Simulation summary

- amorphous SiO2 of low density, reaction Si-O + H2 → Si-H + H-O of one molecule with one Si-O bond, at one 1.62 Å bond picked for a low transition state, with the attacked Si bonded to 4 O, and the leaving O to 2 Si at an angle of 129° to the bond: PBE0-D3(BJ) on r2SCAN+rVV10 geometries (remark: the same calculation in r2SCAN+rVV10 missed its lab check on reaction energies; the glass is a bond-switching model) E(product) − E(empty glass) − E(free molecule) 1.32 eV
- methyl-terminated OSG (SiCOH) with Me/Si = 1.0 (Si22C22O33H66 cell), reaction Si-O + H2S → Si-SH + H-O of one molecule with one Si-O bond, mean over 3 typical bonds: rev-vdW-DF2 on r2SCAN+rVV10 geometries (remark: the same calculation in r2SCAN+rVV10 missed its lab check on reaction energies; the glass is a bond-switching model) E(product) − E(empty glass) − E(free molecule) 0.85 eV
- the reaction HCOOH* → CHOH* + O* on Ir(211) precovered with 1.6 (Cp) per nm², 1.82 nm² cell: RPBE//rev-vdW-DF2 (remark: not checked against measurements) reaction energy relative to isolated adsorbed species, without coadsorbate interactions -0.58 eV
- dissociation of adsorbed CO into adsorbed C and O atoms on Rh(211) with 9.4 preadsorbed CO per nm², 1.07 nm² cell: optB88-vdW//rev-vdW-DF2 (remark: not checked against measurements) reaction energy relative to isolated adsorbed species, without coadsorbate interactions 1.16 eV
- reaction Al(N(CH3)2)(Cp)* → Al(N(CH3)2)* + (Cp)* on Al/Cu-terminated η2-CuAl(001) (axes b < c < a): rev-vdW-DF2 (remark: this method puts whole depositions too far uphill) reaction energy relative to isolated adsorbed species, without coadsorbate interactions -0.16 eV
- CCHCH2CHC* + O* → CCHCHCHC* + OH* on Pt(111): r2SCAN+rVV10//rev-vdW-DF2 (remark: not checked against measurements) reaction energy relative to isolated adsorbed species, without coadsorbate interactions 0.36 eV
- reaction Hf(N(CH3)2)4(NH3)* → Hf(N(CH3)2)4(NH2)* + H* on Hf/N-terminated HfN(100): rev-vdW-DF2 (remark: this method puts whole depositions too far uphill) reaction energy relative to isolated adsorbed species, without coadsorbate interactions -1.84 eV
- reaction Me-amd* → CH3NC(CH3)NCH2* + H* on Ni/Si-terminated NiSi(010) (axes b < a < c), Me-amd: N,N'-dimethylacetamidinate: optB88-vdW//rev-vdW-DF2 (remark: not checked against measurements) reaction energy relative to isolated adsorbed species, without coadsorbate interactions -0.34 eV
- the reaction Ni(CH2CHCH2)(Cp)* → Ni(Cp)* + CH2CHCH2* on Al-terminated Ni2Al3(10-11): rev-vdW-DF2 (remark: this method puts whole depositions too far uphill) reaction energy relative to isolated adsorbed species, without coadsorbate interactions -3.51 eV
- the reaction CF3C(O)CHC(CF)O* → CF2C(O)CHC(CF)O* + F* on Al/Cu-terminated θ-CuAl2(101): RPBE//rev-vdW-DF2 (remark: not checked against measurements) reaction energy relative to isolated adsorbed species, without coadsorbate interactions -0.32 eV
- Si(111) surface with each topmost Si atom bonded to one H atom, etch step (*Si)SiI3 + HI(g) → *SiH + SiI4(g) (HI breaking the last Si-Si back bond; once the site has reacted with 2 HI), 1.15 nm² cell: RPBE//r2SCAN+rVV10 (remark: not checked against measurements; may include the relief of strain in an etched pit; other bonds change too) ΔE_rxn from isolated reactants to adsorbed products (before desorption) -1.17 eV
- otherwise clean InN(10-10) surface, reaction H* + H* → H2(g) (recombinative desorption) at two bonded surface atoms (In-H and N-H), 1.61 nm² cell: rev-vdW-DF2//r2SCAN+rVV10 (remark: not checked against measurements) reaction energy ΔE_r to the isolated products 1.76 eV, E_rxn, adsorbed final state, no desorption 1.66 eV, E_des (product) 0.10 eV